Simulation summary

[DFT (PBEsol)] Mo [Im-3m], step along [-111] on the (211) surface, unreconstructed, one layer high, from the vicinal (312) surface with terraces 6.6 Å wide (remark: such dipoles came out smaller than the few measured ones): electric dipole moment of one repeat length of step (positive for work function change ΔΦ < 0) = -0.057 D
[r²SCAN+rVV10 on rescaled PBEsol geometries] cobalt silicide CoSi2, close-packed ledge of type A, with a fourfold microfacet, on (111)-oriented surfaces, fluorite structure, unreconstructed, terrace ending in a whole Si-Co-Si layer, one layer high, from the vicinal (223) surface with terraces 15.2 Å wide, second lowest-energy edge termination in PBEsol at midway chemical potentials, whose least coordinated atom is Si with 5 neighbours, stoichiometric (remark: such dipoles came out smaller than the few measured ones): electric dipole moment of one repeat length of step (positive for work function change ΔΦ < 0) = 0.360 D
[RPBE on rescaled PBEsol geometries] molybdenum silicide MoSi2, [1-11]-oriented step edge on the (110) face, C11b structure, unreconstructed, one layer high, from the vicinal (2 1 -1) surface with terraces 5.9 Å wide, lowest-energy edge termination in PBEsol at midway chemical potentials, whose least coordinated atom is Si with 5 neighbours, stoichiometric (remark: such dipoles came out smaller than the few measured ones): electric dipole moment of one repeat length of step (positive for work function change ΔΦ < 0) = -0.254 D
[DFT (PBEsol)] nickel silicide NiSi2, close-packed B-type step (triangular microfacet) on the (111) surface, fluorite structure, unreconstructed, terrace ending in a whole Si-Ni-Si layer, one layer high, from the vicinal (221) surface with terraces 11.0 Å wide, second lowest-energy edge termination in PBEsol at midway chemical potentials, whose least coordinated atom is Ni with 4 neighbours, with 1 fewer Si atom per period than the crystal and its terraces would have (remark: rough, as it depends on the slab's thickness; such dipoles came out smaller than the few measured ones): electric dipole moment of one repeat length of step (positive for work function change ΔΦ < 0) = -0.159 D